DFT results

Compound	Space group	System	Functional	Calculated largest eigenvalue gap in the neighborhood of the Fermi level [eV]	Calculated energy of the lowest unoccupied state relative to the highest occupied state [eV]
tetragonal Ca3F8Pb	P4/mmm, no. 123	Bi substitutional on Pb, substitution level 1/4	HSE03	4.670	0.000